DFT results

crystal	system	method	quadrupole coupling constant of ⁶⁷Zn [MHz]	∫(ρ↑ − ρ↓) dV over the atom's Voronoi cell [electrons]
ZnO (zinc oxide)	Zn vacancy next to a S dopant on an O site, charge +1, spin 1/2, about C1 symmetry, nucleus: Zn with 3 O at 1.92 to 1.93 Å and 1 S at 2.69 Å, 2.69 Å from the atom with the most spin	PBEsol on HSE06 geometries	43.3	0.063